Computed values

Calculations on Cu2LaNaF8 in I422 with r2SCAN+U yield a formation energy relative to the convex hull of 17 meV atom⁻¹ and a mass density of 4.59 g/cm^3.